Calculated properties

crystal; symmetry; method; result
Y₃Ga₃Si₂; Cmcm; r²SCAN; "average Y Bader charge 1.58 e; average Ga Bader charge -0.79 e; average Si Bader charge -1.18 e"
Hf₂TiNi₂Pd₂As₄; Pm; r²SCAN; "distance between the nearest nickel and arsenic atoms 2.32 angstrom; distance between the nearest palladium and arsenic atoms 2.52 angstrom; distance between the nearest titanium and arsenic atoms 2.63 angstrom; distance between the nearest hafnium and arsenic atoms 2.65 angstrom"
Hf2Zn; I4/mcm; r²SCAN; "ε_2^inter(0.5 eV) 70; ε_2^inter(0.75 eV) 58; ε_2^inter(1 eV) 46; ε_2^inter(1.25 eV) 34; ε_2^inter(1.5 eV) 32; ε_2^inter(2 eV) 22"
Y2MgRhO6; R3; HSE06; calculated E_g^dir 1.62 eV